With DFT-HSE06, we obtain for CdZn4O5 [Cmc21] a formation energy of -1.43 eV/atom.

With DFT-r2SCAN, we obtain for Y2Co3Al [R-3m] a largest atomic moment of 1.72 μB, a magnetisation of 0.45 T, a size of the spin polarisation at Fermi level of 19 % and a lead of parallel spins over the best other order of 9 meV per magnetic atom.

Calculations on Sn₁₆O₃₁S [Fmm2] with r²SCANh yield a volume of 12.2 Å³/atom.

Calculations on Nd3ZnN [Pm-3m] with DFT-r2SCAN yield a formation energy of -0.74 eV/atom.